GGA-PBEsol gives CoNi2Ru (P3m1) a density of states within about 0.2 eV of the Fermi level of 1.347 states/eV per atom, a mean Fermi velocity of 2.541 10⁵ m/s, a spin polarisation near the Fermi level of -34.19 %, a largest spin moment on one atom of 1.391 μB, a Drude plasma energy (mean over directions) of 5.545 eV and a Drude plasma energy (in the basal plane) of 5.908 eV.
revPBE gives Mg₂Zn (R32, #155) a density of states within about 0.2 eV of the Fermi level of 0.315 states/eV per atom and an energy relative to the P-6m2 structure of -14.48 meV/atom.
r2SCAN meta-GGA predicts that B2 NiMn (Pm-3m) has a density of states within about 0.2 eV of the Fermi level of 0.521 states/eV per atom, a spin polarisation near the Fermi level of -42.78 % and a largest spin moment on one atom of 3.807 μB.
DFT-LDA predicts that Cd₂NF (P-3m1, #164) has a density of states within about 0.2 eV of the Fermi level of 0.213 states/eV per atom and a mean Fermi velocity of 2.131 10⁵ m/s.
r2SCAN meta-GGA gives NbSiC₂ (P3m1, #156) a density of states within about 0.2 eV of the Fermi level of 0.574 states/eV per atom and a mean Fermi velocity of 2.994 10⁵ m/s.
GGA-PBEsol predicts that Co₂Ni₂Cu (R-3m, #166) (-1.5% biaxial strain in the (0001) plane) has a density of states within about 0.2 eV of the Fermi level of 1.055 states/eV per atom, a spin polarisation near the Fermi level of -68.51 %, a largest spin moment on one atom of 1.591 μB, an energy relative to the unstrained cell of 7.301 meV/atom and a mean in-plane stress, positive in tension of -7.925 GPa.
GGA-PBEsol gives TiAl₂ (Cmmm, #65) a density of states within about 0.2 eV of the Fermi level of 0.431 states/eV per atom, a shear modulus (Hill average) of 85.70 GPa and a Young's modulus (Hill average) of 205.9 GPa.
r2SCAN meta-GGA predicts that Hf2Ti2VN5 (I4/mmm) (at 4 GPa) has a density of states within about 0.2 eV of the Fermi level of 0.457 states/eV per atom.
GGA-PBE predicts that BaTiGe (P4/nmm, #129) has a density of states within about 0.2 eV of the Fermi level of 1.407 states/eV per atom.
GGA-PBE gives titanium monosilicide (Cmmm, #65) (-1.5% biaxial strain in the (001) plane) a density of states within about 0.2 eV of the Fermi level of 0.573 states/eV per atom, an energy relative to the unstrained cell of 4.365 meV/atom and a mean in-plane stress, positive in tension of -2.580 GPa.
GGA-PBE gives Pd₂Ge (P6₃/mmc, #194) (at 6 GPa) a density of states within about 0.2 eV of the Fermi level of 0.490 states/eV per atom.
GGA-PBEsol gives W₂Ta (I4/mmm, #139) a density of states within about 0.2 eV of the Fermi level of 0.379 states/eV per atom, a mean Fermi velocity of 8.240 10⁵ m/s, a Drude plasma energy (mean over directions) of 6.877 eV, a Drude plasma energy (in the basal plane) of 7.067 eV, a Drude plasma energy (along c) of 6.479 eV and a resistivity times mean free path, ρλ (mean over directions) of 9.671 10⁻¹⁶ Ω m².
GGA-PBE predicts that MnPd₃B₂C₂ (P-6m2, #187) has a density of states within about 0.2 eV of the Fermi level of 0.350 states/eV per atom, a spin polarisation near the Fermi level of 7.41 % and a largest spin moment on one atom of 1.699 μB.
GGA-PBE gives HfWN₂ (P4/mmm, #123) a density of states within about 0.2 eV of the Fermi level of 0.505 states/eV per atom and a mean Fermi velocity of 6.117 10⁵ m/s.
PW91 gives Ge₂Zn₂SeTe₃ (P4/mmm, #123) (remark: doubtful) a density of states within about 0.2 eV of the Fermi level of 0.226 states/eV per atom.
PW91 gives Fe₆CoPd (Amm2, #38) (+2.25% shear strain between [100] and [010]) a density of states within about 0.2 eV of the Fermi level of 0.782 states/eV per atom, a spin polarisation near the Fermi level of -49.74 % and a largest spin moment on one atom of 2.717 μB.